Calculated properties

compound; space group; method; result
Rb2AgNbS4; I-4; r²SCAN+rVV10; formation enthalpy -1.12 eV atom⁻¹
rhombohedral TaNSe; #166; HSE06; calculated lowest direct bandgap 0.75 eV
hexagonal Ta3Ti2Si3; #193; r2SCAN; "maximum local magnetic moment 0.11 μ_B; μ_0M_s 0.08 T; magnitude of the spin polarization at the Fermi level 13 %; magnetic energy difference ΔE = E_other − EFM (lowest-energy other order) 6 meV per magnetic atom"
trigonal Ba2SeCl2; #164; PBE; "D_calc 4.05 g cm⁻³; E_compound − E_competing phases 27 meV atom⁻¹; atomization energy per atom 4.24 eV atom⁻¹"
tetragonal MnCuF4; #109; r²SCAN+U; formation enthalpy -2.38 eV atom⁻¹
monoclinic La2C3N6; #12; r2SCAN; static dielectric constant ε0 12.0
monoclinic Mn6CoCa3O16; #8; r2SCAN; formation enthalpy -2.32 eV atom⁻¹
SrMn(PO4)2; P-3; r²SCAN+U; atomic volume 11.8 Å³/atom